Simulation summary

[r²SCAN+U] Rb2MgMnF6 [P4/mmm]: theoretical band gap = 4.99 eV
[DFT-HSE06] Al9O3N7 [R3m]: theoretical band gap = 2.81 eV
[DFT-HSE06] YMoBO6 [P21]: theoretical band gap = 4.70 eV
[GW (G₀W₀@r²SCAN)] Al3RhO6 [R3], start: r²SCAN: theoretical band gap = 4.92 eV
[DFT-r2SCAN] HfMo4Sb4 [I4/m]: theoretical band gap = 0.00 eV
[DFT-r2SCAN] Ce2O2(CN2) [P-3m1]: theoretical band gap = 0.68 eV
[DFT-r2SCAN] NdPt2Zn4 [P42/mnm] (remark: 4f levels left out): theoretical band gap = 0.00 eV
[r²SCAN+rVV10] AuSiAs [Cc]: theoretical band gap = 0.00 eV